DFT results

Task: estimate the r²SCAN result for monoclinic Pb5HgO6 (C2/m).
Answer: directionally averaged hole effective mass (harmonic mean) 0.540 m_0